DFT results

Calculations on cyclo[CH2CH2CH2CHCHCH] adsorbed on Ru(10-11) with r²SCAN+rVV10//rev-vdW-DF2 (remark: the same calculation in rev-vdW-DF2 missed its lab check) yield a formation energy (against CH4(g) and H2(g)) of 4.03 eV.
With RPBE//rev-vdW-DF2, we obtain for SiH2OH adsorbed on Si-terminated Mo5Si3(110) (remark: the same calculation in rev-vdW-DF2 missed its lab check) a formation energy (against H2O(g), SiH4(g) and H2(g)) of -1.43 eV.
With DD-PBE0, we obtain for N on O's site in amorphous In-Ga oxide (In:Ga = 3:1) (at an O site originally bonded to Ga at 1.85 Å, In at 2.17 Å, In at 2.31 Å, In at 2.32 Å, Fermi level at the conduction band minimum, against ½N2 and ½O2) (remark: a learned potential made the glass; not checked against measurements, and a related check on crystals missed; one site in one model; includes a lasting rearrangement of the glass) a formation energy (charge +1) of 5.42 eV.
Calculations on atomic Si adsorbate/Mo(321) system with optB88-vdW//rev-vdW-DF2 (remark: the same calculation in rev-vdW-DF2 missed its lab check) yield a formation energy (against SiH4(g) and H2(g)) of -1.64 eV.
Calculations on F interstitial in an amorphous In-Zn mixed oxide (In:Zn = 2:1 by moles of metal) (fluoride site in the -1 state, F bound to 2 In (2.08, 2.12 Å), EF at the CB edge, ref. ½F₂) with HSE06 (remark: a learned potential made the glass; not checked against measurements; one site in one model) yield a formation energy (charge -1) of -3.16 eV.
With optB88-vdW//rev-vdW-DF2, we obtain for adsorbed CH₂ on Ir(111) with preadsorbed CH₃ at 7.8 per nm² (A = 1.03 nm²) (remark: the same calculation in rev-vdW-DF2 missed its lab check on clean surfaces; the layer rearranges into a higher form than its reference, and a lower one may exist; an adsorbed state may be short-lived) a formation energy (against CH4(g) and H2(g)) of 1.71 eV and a change in adsorption energy from the clean surface (positive if weaker) of 1.03 eV.
With RPBE//rev-vdW-DF2, we obtain for SiClN(C(CH₃)(NCH₃))(CH₃) adsorbed on the mixed Co/Si-terminated CoSi(100) surface (remark: the same calculation in rev-vdW-DF2 missed its lab check) a formation energy (against CH4(g), NH3(g), SiH4(g), HCl(g) and H2(g)) of 3.95 eV.
Calculations on interstitial H near the SiO₂/Si(111) interface (0.1 Å into the amorphous SiO2 from interface 2, bonded to 2 Si at charge +1, bonded to 1 Si at charge -1, Fermi level at the VBM of Si, against H2 molecules) with HSE06 (remark: one site in one model; not checked against measurements) yield a formation energy (charge +1) of 0.53 eV, a formation energy (charge 0) of 1.47 eV and a formation energy (charge -1) of 2.33 eV.
Calculations on interstitial F in amorphous In-Ga-Zn oxide (In:Ga:Zn = 3:1:1) (at a site where it rests at charge -1 as a fluoride ion, with F bonded to In at 2.15 Å, In at 2.27 Å, Fermi level at the conduction band minimum, against ½F2) with HSE06 (remark: a learned potential made the glass; not checked against measurements; one site in one model) yield a formation energy (charge -1) of -3.13 eV.
With HSE06 (relaxed in HSE06), we obtain for F on O's site in amorphous InGaZnO4 (cooled at 3 K/ps) (at an O site originally bonded to Ga at 1.90 Å, Zn at 1.92 Å, Zn at 2.01 Å, In at 2.30 Å, Fermi level at the conduction band minimum, against ½F2 and ½O2) (remark: a learned potential made the glass; not checked against measurements; one site in one model; a lower form of another sort isn't counted) a formation energy (charge -1) of 1.76 eV.
Calculations on OH adsorbed on Rh(111) precovered with 6.0 CH3C per nm² (1.01 nm² cell) with RPBE//rev-vdW-DF2 (remark: the same calculation in rev-vdW-DF2 missed its lab check on clean surfaces) yield a formation energy (against H2O(g) and H2(g)) of 0.72 eV and a change in adsorption energy from the clean surface (positive if weaker) of 0.19 eV.
Calculations on F interstitial in amorphous In-Ga-Zn-O (In:Ga:Zn = 1:2:1) (site of a twofold-coordinated fluoride anion at charge -1, F–Zn and F–Ga distances of 2.04 and 2.05 Å respectively, Fermi energy at the conduction band edge, with respect to ½F₂) with HISS (remark: a learned potential made the glass; not checked against measurements; one site in one model) yield a formation energy (charge -1) of -3.81 eV.
With r²SCAN+rVV10//rev-vdW-DF2, we obtain for CuO(Me-amd) adsorbed on Cu(111) (Me-amd: N,N'-dimethylacetamidinate) (remark: the same calculation in rev-vdW-DF2 missed its lab check) a formation energy (against Cu(s), CH4(g), NH3(g), H2O(g) and H2(g)) of 4.80 eV.
With r²SCAN+rVV10//rev-vdW-DF2, we obtain for the SiFI–NiSi(010) adsorption system (nickel/silicon surface termination, Miller indices in the b < a < c setting) (remark: the same calculation in rev-vdW-DF2 missed its lab check; some starts fell apart, so it may be short-lived) a formation energy (against HF(g), SiH4(g), HI(g) and H2(g)) of -3.60 eV.
With DD-PBE0, we obtain for interstitial O in amorphous In-Zn oxide (In:Zn = 5:1) (at a site where it rests at charge 0 as a peroxide ion, with O bonded to In at 2.12 Å, In at 2.19 Å, and O bonded to In at 2.18 Å, In at 2.42 Å, Fermi level at the conduction band minimum, against ½O2) (remark: a learned potential made the glass; not checked against measurements, and a related check on crystals missed; a single hole may be bound too weakly; one site in one model) a formation energy (charge -1) of 0.75 eV.
Calculations on CH2C adsorbed on Ni(111) with RPBE//rev-vdW-DF2 (remark: the same calculation in rev-vdW-DF2 missed its lab check) yield a formation energy (against CH4(g) and H2(g)) of 2.77 eV.